tetragonal K₂LiScF₆ (space group P4/mmm, No. 123) / r2SCAN0 / calculated band gap: 8.5 eV
tetragonal CsVF₄ (space group P4/mmm, No. 123) / hybrid DFT (HSE06) / calculated band gap: 3.3 eV